First-principles data

Formula	Symmetry	System	Functional	Ionization potential (IP) [eV]
Al5PAs4	I-4m2	(100) surface, 8.0 Å film	hybrid DFT (HSE06)	5.90
HfSSe	P2₁/m, no. 11	2D slab, 1 layer	PBE+D3(BJ)	5.77